Calculated properties

solid C6H18SSi2 (SMILES C[Si](C)(C)S[Si](C)(C)C), molecular crystal, space group C2/c, 2 formula units per primitive cell
functional: rev-vdW-DF2
average Si-S bond distance: 2.172 Å
average Si-C bond distance: 1.879 Å
smallest intermolecular H–H separation: 2.30 Å
shortest intermolecular S···H distance: 3.05 Å
shortest intermolecular C···H distance: 3.02 Å